Computed values

[r²SCAN with HSE06's shift] melt-quenched amorphous Te-Sb-Se (23 at.% Sb and 10 at.% Se, balance Te) (remark: a learned potential made the glass): index of refraction at 1550 nm = 4.638
[r²SCAN with HSE06's shift] melt-quenched amorphous Ti-Ge-Hf-O (cation ratio Ti:Ge:Hf = 59:36:5) (remark: a learned potential made the glass): calculated optical band gap Eg from the Tauc plot = 4.29 eV, index of refraction at 633 nm = 2.074
[r²SCAN with HSE06's shift] melt-quenched amorphous yttrium hafnium aluminum silicon oxide (Hf/(Y+Hf+Al+Si) = 0.29, Al/(Y+Hf+Al+Si) = 0.26, Si/(Y+Hf+Al+Si) = 0.14) (remark: a learned potential made the glass): calculated optical band gap Eg from the Tauc plot = 5.81 eV, index of refraction at 633 nm = 1.882
[r²SCAN with HSE06's shift] amorphous Ti39Ge32Ta29 oxide (remark: a learned potential made the glass): calculated optical band gap Eg from the Tauc plot = 4.41 eV, index of refraction at 633 nm = 2.038
[DFT-r2SCAN] amorphous In58Ga30Sn12 oxide (remark: a learned potential made the glass): total dielectric constant (electronic + ionic) = 14.6
[r²SCAN+rVV10] amorphous Sn48In26Ga15Zn11 oxide (remark: a learned potential made the glass): density ρ = 6.349 g/cm^3, Young's modulus = 114 GPa, average coordination number of the cations = 5.45, average bond length d_avg = 2.061 Å, formation energy per atom (E_form) = -1.78 eV atom⁻¹
[r²SCAN with HSE06's shift] melt-quenched amorphous indium tin zirconium oxide (Sn/(In+Sn+Zr) = 0.29, Zr/(In+Sn+Zr) = 0.07) (remark: a learned potential made the glass): index of refraction at 633 nm = 2.112
[r²SCAN with HSE06's shift] melt-quenched amorphous Ge-Se-S (32 at.% Se and 20 at.% S, balance Ge) (remark: a learned potential made the glass; this method failed a lab check: Tauc gap, between like materials): calculated optical band gap Eg from the Tauc plot = 0.985 eV
[DFT-r2SCAN] a-Zr-Fe-Al (31 at.% Fe and 16 at.% Al, balance Zr) (remark: a learned potential made the glass): density ρ = 6.332 g/cm^3, average atomic coordination = 12.2, average bond length d_avg = 2.961 Å, formation energy per atom (E_form) = -0.0510 eV atom⁻¹
[r²SCAN+rVV10] melt-quenched amorphous HfLaON (29.2 at.% Hf, 8.7 at.% La, 43.5 at.% O and 18.6 at.% N) (remark: a learned potential made the glass): density ρ = 8.752 g/cm^3, Young's modulus = 125 GPa, average coordination number of the cations = 6.01, average bond length d_avg = 2.220 Å, formation energy per atom (E_form) = -3.09 eV atom⁻¹
[r²SCAN with HSE06's shift] melt-quenched amorphous Ge-Te-S (33 at.% Te and 17 at.% S, balance Ge) (remark: a learned potential made the glass): index of refraction at 1550 nm = 4.385
[r²SCAN+rVV10] melt-quenched amorphous indium tin zirconium oxide (Sn/(In+Sn+Zr) = 0.4, Zr/(In+Sn+Zr) = 0.17) (remark: a learned potential made the glass): density ρ = 6.499 g/cm^3, Young's modulus = 115 GPa, average coordination number of the cations = 5.90, average bond length d_avg = 2.114 Å, formation energy per atom (E_form) = -2.11 eV atom⁻¹
[r²SCAN with HSE06's shift] melt-quenched amorphous hafnium zirconium lanthanum oxide (Zr/(Hf+Zr+La) = 0.36, La/(Hf+Zr+La) = 0.25) (remark: a learned potential made the glass): calculated optical band gap Eg from the Tauc plot = 5.23 eV, index of refraction at 633 nm = 2.126
[r²SCAN with HSE06's shift] melt-quenched amorphous SiYCaON (27 at.% Si, 7.5 at.% Y, 7.1 at.% Ca, 31 at.% O and 27.5 at.% N) (remark: a learned potential made the glass): calculated optical band gap Eg from the Tauc plot = 4.69 eV, index of refraction at 633 nm = 1.887
[DFT-r2SCAN] amorphous Hf46Zr29Ba25 oxide (remark: a learned potential made the glass): total dielectric constant (electronic + ionic) = 16.6
[DFT-r2SCAN] melt-quenched amorphous Cu-N (39 at.% N, balance Cu) (remark: a learned potential made the glass): density ρ = 5.655 g/cm^3, average atomic coordination = 7.60, average bond length d_avg = 2.381 Å, formation energy per atom (E_form) = 0.622 eV atom⁻¹
[DFT-r2SCAN] melt-quenched amorphous Se-Sb-Ge (22 at.% Sb and 13 at.% Ge, balance Se) (remark: a learned potential made the glass): total dielectric constant (electronic + ionic) = 16.0
[r²SCAN with HSE06's shift] melt-quenched amorphous Hf-Ti-O (cation ratio Hf:Ti = 69:31) (remark: a learned potential made the glass): calculated optical band gap Eg from the Tauc plot = 4.36 eV, index of refraction at 633 nm = 2.168
[r²SCAN with HSE06's shift] melt-quenched amorphous aluminum indium tin zinc oxide (In/(Al+In+Sn+Zn) = 0.26, Sn/(Al+In+Sn+Zn) = 0.24, Zn/(Al+In+Sn+Zn) = 0.12) (remark: a learned potential made the glass): index of refraction at 633 nm = 1.923
[DFT-r2SCAN] melt-quenched amorphous silicon lanthanum magnesium potassium oxide (La/(Si+La+Mg+K) = 0.22, Mg/(Si+La+Mg+K) = 0.08, K/(Si+La+Mg+K) = 0.06) (remark: a learned potential made the glass): total dielectric constant (electronic + ionic) = 8.70
[DFT-r2SCAN] amorphous Si79Sr21 oxynitride with 62% N (remark: a learned potential made the glass): total dielectric constant (electronic + ionic) = 9.04
[DFT-r2SCAN] a-Co-B-Ta (13 at.% B and 13 at.% Ta, balance Co) (remark: a learned potential made the glass): density ρ = 10.33 g/cm^3, average atomic coordination = 12.2, average bond length d_avg = 2.498 Å, formation energy per atom (E_form) = 0.0178 eV atom⁻¹
[DFT-r2SCAN] melt-quenched amorphous S-As-In (27 at.% As and 15 at.% In, balance S) (remark: a learned potential made the glass): total dielectric constant (electronic + ionic) = 13.1
[r²SCAN+rVV10] amorphous Ti29Y29Zr25Si17 oxide (remark: a learned potential made the glass): density ρ = 4.502 g/cm^3, Young's modulus = 117 GPa, average coordination number of the cations = 5.91, average bond length d_avg = 2.093 Å, formation energy per atom (E_form) = -3.51 eV atom⁻¹